DFT results

When non-polar orthorhombic (Pbcn) HfO2 with Ca on 3.12% of the cation sites and compensating vacancies on 1.56% of the O sites (clamped to the polar phase's (111) plane at +3% biaxial strain, in its own lowest orientation, one quasi-random Hf31CaO63 cell) is calculated with r2SCAN+rVV10, the Q_Bader(Ca), mean is 1.59 e, the Q_Bader(Hf), mean is 2.73 e and the Q_Bader(O), mean is -1.37 e.